Computed values

| Formula | Symmetry | Functional | Result |
|---|---|---|---|
| orthorhombic LaYMg | #63 | r²SCAN | unscreened plasma energy of free electrons 2.72 eV; least unscreened plasma energy over polarisations 1.91 eV; lowest plasmon 11.06 eV; plasmonic quality −ε1/ε2 at 633 nm 0.35; sunlight absorbed by an opaque piece 36 %; daylight through a 10 nm film 24 % |
| hexagonal Zr$_{3}$NiRhAuAl$_{3}$ | #174 | r²SCAN | unscreened plasma energy of free electrons 2.94 eV; least unscreened plasma energy over polarisations 0.75 eV; lowest plasmon 15.95 eV; sunlight absorbed by an opaque piece 43 %; daylight through a 10 nm film 19 %; width of hyperbolic range 0.24 eV |
| cubic BiPdS | #198 | r²SCAN | unscreened plasma energy of free electrons 2.46 eV; lowest plasmon 17.99 eV; sunlight absorbed by an opaque piece 49 %; daylight through a 10 nm film 27 %; mean interband ε2 from 800 to 2500 nm 29 |
| rhombohedral SrY$_{3}$Ir$_{8}$ | #160 | r²SCAN | unscreened plasma energy of free electrons 2.90 eV; least unscreened plasma energy over polarisations 2.75 eV; lowest plasmon 14.14 eV; plasmonic quality −ε1/ε2 at 633 nm 0.38; sunlight absorbed by an opaque piece 33 %; daylight through a 10 nm film 15 % |
| Er4Rh7Sb6 | Im-3m | r²SCAN | unscreened plasma energy of free electrons 2.56 eV; lowest plasmon 15.91 eV; sunlight absorbed by an opaque piece 48 %; daylight through a 10 nm film 26 %; mean interband ε2 from 800 to 2500 nm 30 |
| Y2Ag3 | Fdd2 | r²SCAN | unscreened plasma energy of free electrons 2.73 eV; least unscreened plasma energy over polarisations 2.58 eV; lowest plasmon 10.15 eV; plasmonic quality −ε1/ε2 at 633 nm 1.0; sunlight absorbed by an opaque piece 32 %; daylight through a 10 nm film 38 % |
| Rh4B3 | R-3m | r²SCAN | unscreened plasma energy of free electrons 4.10 eV; least unscreened plasma energy over polarisations 4.03 eV; sunlight absorbed by an opaque piece 46 %; daylight through a 10 nm film 29 %; mean interband ε2 from 800 to 2500 nm 27 |
| hexagonal Y$_{3}$Mg$_{3}$CuZnAl | #174 | r²SCAN | unscreened plasma energy of free electrons 3.20 eV; least unscreened plasma energy over polarisations 1.91 eV; lowest plasmon 3.73 eV; width of clear window above plasmon 0.00 eV; plasmonic quality −ε1/ε2 at 633 nm 0.58; sunlight absorbed by an opaque piece 36 % |
| cubic Pd$_{3}$VTe$_{4}$ | #215 | r²SCAN+rVV10 | unscreened plasma energy of free electrons 2.64 eV; lowest plasmon 15.39 eV; sunlight absorbed by an opaque piece 52 %; daylight through a 10 nm film 42 %; mean interband ε2 from 800 to 2500 nm 22 |
| cubic ScMgPdAl | #216 | r²SCAN | unscreened plasma energy of free electrons 1.99 eV; lowest plasmon 13.42 eV; interband onset 0.90 eV; plasmonic quality −ε1/ε2 at 633 nm 0.05; sunlight absorbed by an opaque piece 49 %; daylight through a 10 nm film 29 % |
| La3PdPt2 | R-3c | r²SCAN | unscreened plasma energy of free electrons 3.91 eV; least unscreened plasma energy over polarisations 3.34 eV; lowest plasmon 10.00 eV; plasmonic quality −ε1/ε2 at 633 nm 0.30; sunlight absorbed by an opaque piece 45 %; daylight through a 10 nm film 44 % |
| Ba3Si2N2 | P21/m | r²SCAN+rVV10 | unscreened plasma energy of free electrons 1.91 eV; least unscreened plasma energy over polarisations 0.40 eV; lowest plasmon 1.04 eV; width of clear window above plasmon 0.00 eV; sunlight absorbed by an opaque piece 70 %; daylight through a 10 nm film 52 % |